Calculated properties

DFT (r2SCAN) predicts that GaCoY [Pnma, No. 62] (nonmagnetic calculation) has an enthalpy of formation of -0.37 eV/atom.
HISS gives CrAl3O6 [R3, No. 146] a band gap calculated with HISS of 6.95 eV and a theoretical excess of the smallest direct bandgap over the fundamental bandgap at the HISS level of 0.03 eV.